DFT results

* InGaZnO4 (amorphous, 6.9 surface OH per nm²), surface Ga atom (bonded to 4 O, and to N of the adsorbate; 0.9 Å below the adsorbate-free surface's top heavy atom; one of 2 alike) beside intact adsorbed Sn(NMe2)4, adsorbate coverage of 0.86 per nm²: r2SCAN ΔSCF on r2SCAN+rVV10 geometries (remark: its lab check passed, but had no case like this; one small patch, and a learned potential made the glass; the surface is metastable, as it has a lower form; its calibration, in a metal, may not carry over; at best metastable, as a reacted form is lower) BE(Ga 2p3/2) relative to E_vac of the surface prior to adsorption (single-line experimental calibration) 1122.04 eV